Computed values

CaPt$_{3}$B (P$\bar{3}$1m), Ca$_{i}$[0], 30-atom host supercell, chemical potentials taken from the elemental phases; PET-OMat-S (machine-learned potential); formation energy E$_{f}$: 3.74 eV
Fe$_{2}$AlGe (P4/mmm), Al$_{Ge}$[0], 32-atom host supercell, chemical potentials taken from the elemental phases; PET-OMat-S (machine-learned potential); formation energy E$_{f}$: -0.69 eV
Y$_{7}$TaIr$_{6}$Au$_{2}$ (I4/mmm), pair in the middle configuration; r2SCAN (remark: doubtful); pair binding energy (negative = bound): -0.011 eV
Pt$_{4}$Ni$_{3}$Ga (I4/mmm); HSE12s; calculated band gap: 0.00 eV
CdHgSeTe (Cm), Ag$_{Cd}$ (site 3 of 3), dopant: Ag, 16.7%; SOGGA; calculated energy gap between occupied and unoccupied states: 0.000 eV
Ca2Au3Zn4Al (P-4m2), neutral Al-on-Au antisite (8-fold site), 30-atom cell; PBEsol; density of electronic states g(E) within roughly 0.4 eV on either side of the Fermi level: 0.426 states/eV per atom
Y$_{2}$FeIr$_{4}$P$_{3}$ (P$\bar{4}$m2), Ni$_{Fe}$, 1-in-4 replacement; HSE12; density of electronic states g(E) within roughly 0.4 eV on either side of the Fermi level: 0.178 states/eV per atom; spin polarization around the Fermi energy: 1.59 %; net spin magnetization integrated over the cell: 9.812 μB; largest local spin magnetic moment μ$_{spin}$: 3.293 μB
PtSnV$_{2}$Se$_{8}$ (C2/m); LDA; density of electronic states g(E) within roughly 0.4 eV on either side of the Fermi level: 0.674 states/eV per atom; spin polarization around the Fermi energy: 54.53 %; largest local spin magnetic moment μ$_{spin}$: 1.363 μB